First-principles data

| Compound | Space group | Case | Theory | Number of surviving Ga vacancies | Number of surviving N vacancies | Final count of defect atoms (interstitials + shifted atoms + antisites) | N_repl (same-species replacements) | Final PKA displacement [angstrom] |
|---|---|---|---|---|---|---|---|---|
| GaN | #186 | lattice Ga atom given an initial recoil energy, hexagonal wurtzite lattice, struck atom bound to 4 nitrogen atoms, cell of 192 atoms at 0 K, knocked away from one of them at roughly 3° to the bond line, 67° from heading straight for a bonded atom and 72° from the hexagonal axis, initial line of flight missing the gallium atom 4.3 Å ahead by 1.3 Å, a single recoil of 24.8 eV | r²SCAN molecular dynamics | 1 | 0.00 | 2 | 0.00 | 3.9 |